We ran DFT-r2SCAN on the (10-11) surface of La16Al13 (P-62m) (ending in La2Al (out of La3Al2) over Al and, on the other side, ending in LaAl (out of La3Al2) over Al) and found that its mean surface energy is 1.03 J/m² and its mean tensile surface stress averaged over directions is 0.9 N/m.
When a hole trapped by its own lattice distortion in monoclinic Ba2TiOF6 (Cc, #9) is calculated with DFT-r2SCAN, the trapping energy is 1.62 eV, the level above valence band is 3.51 eV, the distortion energy is 1.89 eV and the hopping barrier is 0.53 eV.